TiMo in Pm-3m by LAK -> near-Fermi-level density of states (DOS, window half-width ≈ 0.2 eV) 1.877 states/eV per atom, average v$_F$ 4.004 10⁵ m/s, total energy with respect to the Cmmm structure 85.76 meV per atom